| compound | symmetry | system | functional | density of states within about 0.4 eV of the Fermi level [states/eV per atom] |
|---|---|---|---|---|
| ScAlB4 | P6/mmm | 2 + 2 superlattice | r²SCAN | 0.176 |